First-principles data

Formula	Symmetry	Method	Remark	Mixing enthalpy with respect to Cmcm Hf2ZrN4 and Cmcm Hf2SnN4 [meV/atom]
Hf4ZrSnN8	Amm2	WC	doubtful: it includes the strain energy of another functional's geometry	-7.132